Simulation summary

crystal, symmetry, functional, interband ε2 (3 eV), interband ε2 (5 eV)
intermetallic Sc3Mg3Pt2, P-62m, r2SCAN meta-GGA, 7.1, 6.7